Within DFT (r2SCAN), C2 Mg1 S1 Ti4 [P-6m2, hexagonal] is found to have a calculated bandgap of 0.00 eV.
Within DFT (r2SCAN), Bi1 Nb4 Re1 Ti2 [Pmmm, orthorhombic] is found to have a V/N of 17.9 Å³/atom.
Al1 Be1 Cu1 [Imma, orthorhombic] was studied in r²SCAN, from the optical spectrum, where its ω_p,intra equals 6.02 eV.
AcAgPo2 [P21/c] was studied in DFT (r2SCAN), where its magnetization M equals 0.00 μB per atom.
Within DFT (r2SCAN), Be1 K4 P2 [R-3m, rhombohedral] is found to have a magnetization M of 0.00 μB per atom.
Within r²SCAN, of the electrons alone, HgMoO4 [C2/c] is found to have a birefringence of 0.336 and a real part of the refractive index of 2.242.
Li2 O4 W1 [P21/c, monoclinic] was studied in DFT (r2SCAN), where its ρ_calc equals 5.96 g cm⁻³, its energy relative to competing phases equals 51 meV per atom and its cohesive energy equals 5.58 eV atom⁻¹.
CsCl-type KF was studied in DFT (r2SCAN), where its electronic dielectric constant equals 2.11, its minimum optical vibrational frequency equals 164 cm⁻¹, its highest Γ-point phonon frequency including LO–TO splitting equals 323 cm⁻¹ and its polar coupling factor 1/ε(∞) − 1/ε(0) equals 0.351. In experiments on KF (phase not stated), the electronic permittivity is 1.86 (square of refractive index, labelled sodium D line).
Ag2 Al2 Hg1 Se5 [C2, monoclinic] was studied in DFT (r2SCAN), where its maximum eigenvalue of the hole effective-mass tensor equals 2.58 m0, its hole density-of-states effective mass equals 3.48 m0, its separation ΔE between the top valence band and the next lower band at the hole band edge equals 0.13 eV and its smallest energy separation to the next band among states near the valence band maximum equals 0.07 eV.
Lu1 Rh6 Th1 [Fm-3m, cubic] was studied in DFT-PBEsol, where its V/N equals 16.1 Å³/atom.
Lu1 Rh2 Sc1 [Fm-3m, cubic] was studied in phonons alone in r²SCAN, at 300 K, where its electronic mean free path ℓ at T = 300 K calculated with r²SCAN equals 46.4 nm.
Within r²SCAN+U, rhombohedral FeF3 [R-3c, rhombohedral] is found to have a magnetization M of 0.00 μB per atom.